Relaxed structures from a DFT study of Mn on Ga's site at the As core of the perfect 60° dislocation in GaAs (F-43m)

They can include metastable forms and reference structures, such as a clean host or a free molecule. Learned potentials proposed many of the starting structures, and made any amorphous part.

The defect in the dipole's cell (As288Ga287Mn, charge -1, net moment 5 μB), relaxed in r2SCAN:
576
Lattice="18.9511 -19.7375 -0.8986 22.6495 19.7375 0.508 0 0 16.0337" pbc="T T T"
As 24.82 -0.43 -0.227
As 23.013 -3.706 0.014
Ga 18.328 -2.879 -0.001
Ga 25.317 -2.867 0.016
Ga 23.18 -6.169 0.143
As 16.093 -3.755 0.083
As 20.663 -16.865 0.206
Ga 23.055 -16.04 0.188
As 23.202 -13.565 0.234
As 25.609 -10.263 0.237
Ga 20.933 -9.455 0.223
As 20.875 -6.993 0.164
As 27.957 -6.912 0.209
Ga 16.267 -6.194 0.224
As 30.334 -3.428 0.19
Ga 16.134 -16.038 0.267
As 16.284 -13.583 0.326
Ga 25.56 -12.754 0.257
Ga 18.59 -12.744 0.264
As 18.629 -10.288 0.267
Ga 27.955 -9.431 0.274
Ga 30.298 -5.985 0.274
Ga 14.072 -9.479 0.386
As 14.011 -7.057 0.389
Ga 11.651 -3.034 0.437
As 11.163 -0.664 0.447
As 11.789 -10.292 0.51
Ga 32.875 -2.735 0.495
Ga 9.477 -6.37 0.623
As 7.164 -7.052 0.725
As 9.469 -3.992 0.741
As 40.424 -0.438 0.665
As 33.503 -0.316 0.739
Ga 35.915 0.445 0.694
As 36.469 2.867 0.837
Ga 5.176 -2.856 0.868
Ga 1.2 0.437 1.043
Ga 32.141 3.97 1.008
Ga 34.45 7.042 0.96
As 5.714 -0.441 1.057
Ga 8.156 0.304 1.068
As 8.829 2.739 1.143
As 29.904 3.111 1.143
As 32.135 6.357 1.06
As 11.317 6.004 1.25
Ga 27.563 7.076 1.24
Ga 29.816 10.281 1.164
Ga 11.348 3.443 1.263
Ga 13.649 6.923 1.326
As 13.657 9.448 1.276
As 27.524 9.495 1.257
Ga 16 10.273 1.349
Ga 25.334 13.591 1.338
Ga 25.442 3.745 1.412
As 18.404 6.153 1.408
As 25.314 6.189 1.353
Ga 20.709 6.983 1.404
As 20.669 9.445 1.376
Ga 22.974 10.283 1.351
As 23.029 12.738 1.38
As 16.062 12.762 1.355
Ga 18.422 13.558 1.397
As 25.505 16.04 1.418
As 14.451 -0.548 1.54
As 16.25 2.833 1.462
As 23.208 2.862 1.504
Ga 18.549 3.686 1.492
As 18.618 16.022 1.459
Ga 20.994 16.863 1.466
As 21.359 -0.439 1.75
Ga 16.673 0.382 1.673
Ga 23.614 0.423 1.733
As 28.271 -0.353 1.775
As 19.516 -3.717 2.025
Ga 21.79 -2.879 1.987
As 26.601 -3.651 2.065
Ga 14.934 -2.93 2.076
Ga 28.945 -2.766 2.123
Ga 30.268 0.906 2.069
Ga 19.553 -16.027 2.218
Ga 22.051 -12.741 2.239
As 22.098 -10.272 2.23
Ga 24.425 -9.448 2.229
As 17.422 -7.016 2.228
As 24.388 -6.971 2.165
Ga 19.699 -6.172 2.161
Ga 26.714 -6.132 2.189
As 17.211 -16.885 2.258
As 19.718 -13.567 2.262
Ga 15.189 -12.73 2.345
As 29.119 -10.314 2.295
Ga 17.488 -9.462 2.276
As 31.474 -6.883 2.308
As 15.203 -10.296 2.375
Ga 12.877 -6.274 2.419
As 12.758 -3.866 2.414
Ga 10.644 -9.525 2.539
Ga 33.851 -6.12 2.454
As 34.011 -3.635 2.506
As 10.618 -7.13 2.597
Ga 36.448 -2.861 2.57
As 36.968 -0.432 2.687
Ga 39.353 0.42 2.676
Ga 6.078 -6.204 2.752
Ga 8.469 -3.095 2.788
Ga 32.57 0.731 2.787
As 6.163 -3.774 2.851
Ga 35.47 3.786 2.862
As 35.546 6.208 2.942
As 2.272 -0.417 3.042
As 33.176 3.085 2.98
As 9.061 -0.73 3.11
Ga 4.659 0.431 3.06
As 5.217 2.861 3.104
Ga 7.667 3.619 3.136
Ga 31 7.115 3.088
As 30.968 9.515 3.145
Ga 28.761 3.905 3.165
As 7.764 6.115 3.165
As 28.72 6.312 3.226
Ga 10.142 6.89 3.233
As 12.666 2.7 3.306
As 24.114 9.458 3.347
Ga 12.486 10.321 3.259
Ga 26.396 10.308 3.278
As 26.428 12.742 3.326
Ga 13.143 0.224 3.419
As 26.597 2.917 3.422
Ga 14.983 3.631 3.423
As 14.876 6.121 3.354
As 21.882 6.162 3.412
Ga 17.202 6.965 3.398
Ga 24.16 7.009 3.361
As 17.178 9.444 3.361
Ga 19.507 10.264 3.38
As 19.57 12.73 3.398
Ga 21.901 13.565 3.393
Ga 24.435 16.889 3.436
As 19.764 2.859 3.521
Ga 22.036 3.706 3.493
As 22.096 16.022 3.459
As 17.902 -0.447 3.724
Ga 20.158 0.412 3.715
Ga 27.039 0.501 3.726
As 24.819 -0.43 3.781
As 23.011 -3.704 4.023
Ga 18.336 -2.881 4.011
Ga 25.316 -2.866 4.025
As 16.103 -3.757 4.098
As 20.656 -16.863 4.218
Ga 23.04 -16.032 4.215
As 23.197 -13.562 4.246
As 25.609 -10.273 4.242
Ga 20.932 -9.456 4.232
As 20.874 -6.993 4.173
As 27.957 -6.916 4.216
Ga 16.271 -6.196 4.234
Ga 23.178 -6.167 4.152
As 30.333 -3.431 4.198
Ga 16.135 -16.037 4.277
As 16.283 -13.582 4.336
Ga 25.562 -12.768 4.265
Ga 18.589 -12.744 4.275
As 18.628 -10.287 4.277
Ga 27.954 -9.438 4.281
Ga 30.297 -5.988 4.281
Ga 14.076 -9.485 4.398
As 14.018 -7.065 4.405
Ga 11.648 -3.025 4.434
As 11.148 -0.649 4.414
As 11.792 -10.297 4.517
Ga 32.873 -2.736 4.504
Ga 9.479 -6.376 4.627
As 7.164 -7.052 4.732
As 9.473 -3.996 4.749
As 40.426 -0.438 4.67
As 33.5 -0.316 4.747
Ga 35.913 0.446 4.703
As 36.469 2.867 4.847
Ga 5.174 -2.859 4.881
Ga 32.141 3.969 5.016
Ga 34.451 7.037 4.968
As 5.705 -0.441 5.075
Ga 8.132 0.326 5.076
Ga 1.202 0.438 5.052
As 32.136 6.356 5.068
As 8.825 2.742 5.152
As 29.904 3.111 5.151
Ga 27.563 7.076 5.248
Ga 29.817 10.28 5.171
Ga 11.358 3.441 5.275
As 11.315 6 5.259
Ga 13.648 6.921 5.335
As 13.656 9.446 5.284
As 27.524 9.495 5.265
Ga 25.333 13.589 5.347
Ga 25.443 3.745 5.421
As 18.403 6.153 5.416
As 25.314 6.189 5.361
Ga 20.708 6.983 5.412
As 20.668 9.445 5.384
Ga 15.999 10.272 5.357
Ga 22.973 10.282 5.359
As 23.028 12.738 5.388
As 16.061 12.761 5.362
Ga 18.422 13.557 5.405
As 25.503 16.04 5.426
As 16.25 2.833 5.472
As 23.209 2.862 5.513
Ga 18.55 3.686 5.5
As 18.618 16.021 5.466
Ga 20.995 16.864 5.473
As 14.45 -0.549 5.55
Ga 16.674 0.383 5.679
Ga 23.616 0.423 5.743
As 21.361 -0.439 5.762
As 28.271 -0.354 5.783
As 19.518 -3.717 6.038
Ga 21.792 -2.879 5.998
As 26.601 -3.652 6.073
Ga 14.932 -2.931 6.084
Ga 28.945 -2.767 6.13
Ga 30.267 0.906 6.078
Ga 19.553 -16.027 6.234
As 22.098 -10.271 6.24
Ga 24.425 -9.449 6.234
As 17.422 -7.015 6.241
As 24.388 -6.972 6.171
Ga 19.7 -6.172 6.171
Ga 26.714 -6.132 6.195
As 17.211 -16.885 6.268
As 19.718 -13.567 6.272
Ga 22.051 -12.74 6.254
As 29.119 -10.316 6.303
Ga 17.488 -9.461 6.287
As 31.474 -6.883 6.316
Ga 15.189 -12.732 6.357
As 15.204 -10.298 6.388
Ga 12.873 -6.265 6.425
As 12.751 -3.854 6.42
Ga 10.646 -9.531 6.543
Ga 33.851 -6.12 6.462
As 34.011 -3.635 6.514
As 10.621 -7.137 6.599
Ga 36.449 -2.862 6.577
As 36.968 -0.432 6.694
Ga 39.353 0.42 6.684
Ga 6.077 -6.209 6.761
Ga 8.463 -3.102 6.792
Ga 32.57 0.731 6.796
As 6.157 -3.78 6.861
Ga 35.469 3.787 6.871
As 33.176 3.086 6.989
As 35.546 6.209 6.953
As 9.051 -0.736 7.086
As 2.266 -0.418 7.051
Ga 4.649 0.428 7.084
As 5.215 2.857 7.117
Ga 30.999 7.114 7.096
Ga 7.667 3.611 7.161
Ga 28.761 3.904 7.173
As 7.764 6.11 7.175
As 28.72 6.31 7.235
Ga 10.142 6.888 7.245
As 30.968 9.513 7.153
As 12.668 2.7 7.319
Ga 12.486 10.321 7.267
Ga 26.395 10.306 7.286
As 26.426 12.74 7.335
Ga 13.143 0.223 7.429
As 26.597 2.916 7.431
Ga 14.982 3.633 7.432
As 14.877 6.122 7.364
As 21.882 6.161 7.42
Ga 17.202 6.966 7.406
Ga 24.16 7.008 7.369
As 17.178 9.445 7.37
As 24.113 9.456 7.356
Ga 19.506 10.264 7.388
As 19.569 12.73 7.406
Ga 21.899 13.564 7.402
Ga 24.431 16.887 7.447
As 19.763 2.859 7.53
Ga 22.036 3.705 7.501
As 22.094 16.021 7.466
As 17.895 -0.445 7.734
Ga 20.153 0.412 7.724
Ga 27.04 0.5 7.734
As 24.821 -0.43 7.79
As 23.013 -3.706 8.032
Ga 18.331 -2.88 8.02
Ga 25.318 -2.867 8.033
As 16.095 -3.752 8.111
As 20.662 -16.866 8.229
Ga 23.054 -16.04 8.24
As 25.609 -10.266 8.247
Ga 20.933 -9.455 8.242
As 20.876 -6.993 8.183
As 27.957 -6.913 8.223
Ga 16.267 -6.192 8.244
Ga 23.18 -6.169 8.161
As 30.334 -3.429 8.206
Ga 16.134 -16.038 8.286
As 16.284 -13.584 8.346
As 23.201 -13.565 8.256
Ga 25.562 -12.758 8.271
Ga 18.59 -12.744 8.285
As 18.629 -10.288 8.286
Ga 27.955 -9.433 8.287
Ga 30.298 -5.986 8.289
Ga 14.072 -9.478 8.407
As 14.011 -7.057 8.415
Ga 11.638 -3.015 8.445
As 11.134 -0.639 8.403
As 11.788 -10.291 8.53
Ga 32.875 -2.735 8.511
Ga 9.479 -6.388 8.627
As 7.162 -7.057 8.739
As 9.473 -4.014 8.742
As 40.423 -0.439 8.678
Ga 35.915 0.445 8.711
As 33.502 -0.316 8.756
Ga 5.169 -2.862 8.895
As 36.468 2.867 8.855
Ga 32.141 3.97 9.025
Ga 34.45 7.042 8.979
As 5.7 -0.448 9.084
Ga 8.143 0.293 9.079
Ga 1.197 0.437 9.064
As 32.135 6.358 9.077
As 8.83 2.725 9.166
As 29.904 3.112 9.16
Ga 29.815 10.277 9.179
Ga 11.351 3.44 9.286
As 11.316 6.001 9.27
Ga 13.648 6.923 9.345
Ga 27.562 7.074 9.256
As 13.656 9.448 9.292
As 27.522 9.492 9.273
Ga 25.442 3.744 9.429
As 18.404 6.154 9.424
As 25.313 6.188 9.37
Ga 20.709 6.983 9.42
As 20.668 9.444 9.392
Ga 16 10.273 9.366
Ga 22.972 10.281 9.367
As 23.025 12.736 9.396
As 16.061 12.762 9.371
Ga 18.422 13.557 9.413
Ga 25.33 13.587 9.356
As 25.499 16.036 9.434
As 16.25 2.837 9.481
As 23.208 2.861 9.521
Ga 18.549 3.687 9.508
As 18.618 16.021 9.474
Ga 20.994 16.863 9.482
As 14.432 -0.537 9.571
Ga 16.662 0.387 9.689
As 21.36 -0.439 9.77
As 28.272 -0.353 9.792
Ga 23.615 0.423 9.751
As 19.517 -3.717 10.046
Ga 21.79 -2.88 10.006
As 26.602 -3.652 10.082
Ga 14.919 -2.921 10.095
Ga 28.947 -2.766 10.139
Ga 30.268 0.907 10.086
Ga 19.554 -16.029 10.241
As 22.099 -10.271 10.248
Ga 24.427 -9.45 10.243
As 17.421 -7.014 10.248
As 24.389 -6.973 10.18
Ga 19.699 -6.171 10.179
Ga 26.715 -6.132 10.204
As 17.211 -16.886 10.277
As 19.72 -13.568 10.281
Ga 22.053 -12.739 10.261
As 29.122 -10.305 10.31
Ga 17.488 -9.46 10.295
As 31.476 -6.877 10.324
Ga 15.188 -12.73 10.364
As 15.203 -10.296 10.394
Ga 12.865 -6.254 10.435
As 12.737 -3.841 10.434
Ga 33.853 -6.117 10.47
As 34.013 -3.633 10.522
Ga 10.642 -9.518 10.558
As 10.611 -7.122 10.617
Ga 36.451 -2.861 10.586
As 36.97 -0.432 10.704
Ga 39.356 0.419 10.694
Ga 6.068 -6.215 10.767
Ga 8.453 -3.13 10.777
Ga 32.571 0.732 10.804
As 6.144 -3.795 10.872
Ga 35.469 3.788 10.879
As 33.176 3.086 10.997
As 35.545 6.209 10.961
As 8.937 -0.783 11.095
As 2.266 -0.421 11.055
Ga 4.66 0.407 11.113
As 5.244 2.844 11.133
Ga 30.999 7.117 11.105
Ga 7.707 3.629 11.187
Ga 28.761 3.906 11.182
As 7.769 6.128 11.175
As 28.719 6.312 11.244
As 30.966 9.516 11.163
As 12.661 2.718 11.336
Ga 10.146 6.903 11.252
Ga 12.489 10.329 11.274
Ga 26.391 10.301 11.294
As 26.42 12.732 11.343
Ga 13.092 0.232 11.443
As 26.597 2.917 11.439
Ga 14.978 3.636 11.439
As 14.879 6.128 11.373
As 21.88 6.159 11.429
Ga 17.203 6.968 11.414
Ga 24.158 7.006 11.378
As 17.179 9.447 11.379
As 24.11 9.453 11.364
Ga 19.507 10.265 11.397
As 19.57 12.73 11.415
Ga 21.899 13.564 11.411
As 19.761 2.858 11.539
Ga 22.034 3.704 11.51
As 22.093 16.02 11.475
Ga 24.43 16.887 11.455
As 17.892 -0.445 11.739
Ga 20.15 0.411 11.731
Ga 27.04 0.501 11.743
As 24.82 -0.43 11.798
As 23.013 -3.706 12.04
Ga 18.328 -2.879 12.026
Ga 25.318 -2.867 12.042
As 16.093 -3.753 12.114
As 20.665 -16.867 12.235
Ga 23.056 -16.039 12.231
Ga 20.933 -9.454 12.249
As 20.876 -6.993 12.19
As 27.958 -6.912 12.233
Ga 23.18 -6.169 12.169
As 30.335 -3.428 12.215
Ga 16.133 -16.038 12.294
As 23.204 -13.565 12.262
Ga 25.567 -12.762 12.279
Ga 18.59 -12.744 12.292
As 18.629 -10.288 12.293
As 25.611 -10.268 12.258
Ga 27.956 -9.432 12.297
Ga 16.265 -6.192 12.251
Ga 30.299 -5.985 12.298
As 16.284 -13.583 12.353
Ga 14.072 -9.478 12.413
As 14.01 -7.057 12.418
As 11.04 -0.628 12.368
As 11.788 -10.291 12.537
Ga 11.606 -2.992 12.45
Ga 32.875 -2.735 12.52
As 7.16 -7.051 12.749
Ga 9.47 -6.36 12.65
As 40.428 -0.438 12.688
Ga 35.915 0.445 12.72
As 9.445 -3.982 12.774
As 33.502 -0.316 12.764
Ga 5.143 -2.861 12.899
As 36.468 2.867 12.863
Ga 32.141 3.97 13.033
Ga 34.449 7.043 12.986
As 5.729 -0.498 13.078
Ga 1.206 0.434 13.071
Mn 8.15 0.397 13.118
As 32.135 6.358 13.086
As 8.91 2.806 13.18
As 29.904 3.112 13.168
Ga 29.815 10.282 13.19
Ga 11.35 3.511 13.29
As 11.34 6.048 13.277
Ga 27.562 7.076 13.266
As 13.665 9.466 13.301
As 27.522 9.494 13.282
Ga 25.442 3.745 13.438
As 18.402 6.152 13.433
As 25.313 6.189 13.378
Ga 13.662 6.949 13.352
Ga 20.706 6.981 13.429
As 20.666 9.442 13.402
Ga 16.006 10.283 13.374
Ga 22.97 10.278 13.376
As 23.022 12.731 13.406
As 16.066 12.769 13.38
Ga 18.425 13.561 13.422
Ga 25.325 13.579 13.365
As 25.488 16.022 13.444
As 16.244 2.836 13.488
As 23.208 2.862 13.53
Ga 18.545 3.685 13.517
As 18.62 16.024 13.484
Ga 20.996 16.864 13.491
As 14.424 -0.543 13.56
Ga 16.653 0.384 13.689
As 21.359 -0.439 13.776
As 28.272 -0.353 13.8
Ga 23.614 0.423 13.759
Ga 21.79 -2.88 14.013
As 19.516 -3.717 14.052
As 26.602 -3.651 14.09
Ga 14.916 -2.924 14.097
Ga 28.946 -2.766 14.148
Ga 30.268 0.907 14.094
Ga 19.554 -16.029 14.244
As 24.389 -6.972 14.189
Ga 19.698 -6.171 14.186
Ga 26.715 -6.132 14.213
As 17.211 -16.885 14.284
As 19.721 -13.568 14.287
Ga 22.053 -12.739 14.265
As 22.099 -10.271 14.255
As 29.122 -10.303 14.322
Ga 17.488 -9.461 14.302
Ga 24.427 -9.45 14.252
As 17.421 -7.015 14.254
As 31.476 -6.877 14.334
Ga 15.188 -12.73 14.371
As 15.203 -10.296 14.401
Ga 12.865 -6.255 14.437
As 12.733 -3.844 14.424
Ga 33.854 -6.117 14.48
As 34.013 -3.632 14.531
Ga 10.642 -9.52 14.564
As 10.612 -7.125 14.622
Ga 36.451 -2.861 14.595
As 36.971 -0.432 14.712
Ga 39.356 0.42 14.702
Ga 6.083 -6.193 14.78
Ga 8.47 -3.036 14.83
Ga 32.57 0.732 14.813
As 6.17 -3.766 14.874
Ga 35.469 3.788 14.887
As 33.176 3.086 15.006
As 35.545 6.209 14.968
As 9.129 -0.686 15.138
As 2.268 -0.422 15.072
Ga 4.667 0.406 15.055
As 5.246 2.845 15.12
Ga 7.705 3.643 15.145
Ga 30.999 7.116 15.113
Ga 28.761 3.906 15.19
As 7.768 6.136 15.199
As 30.967 9.515 15.171
As 12.659 2.712 15.326
As 28.719 6.312 15.252
Ga 10.146 6.906 15.261
Ga 12.489 10.329 15.285
Ga 26.397 10.311 15.303
Ga 13.123 0.23 15.446
As 26.597 2.917 15.448
As 14.878 6.125 15.379
As 21.881 6.161 15.438
Ga 17.202 6.967 15.424
Ga 24.16 7.01 15.387
As 17.179 9.446 15.387
As 24.114 9.458 15.373
Ga 19.507 10.264 15.406
As 19.57 12.73 15.424
As 26.432 12.745 15.352
Ga 21.899 13.564 15.42
As 19.761 2.859 15.546
Ga 14.974 3.632 15.45
Ga 22.034 3.705 15.518
As 22.093 16.02 15.486
Ga 24.43 16.887 15.463
As 17.89 -0.446 15.743
Ga 20.149 0.411 15.737
Ga 27.04 0.501 15.751
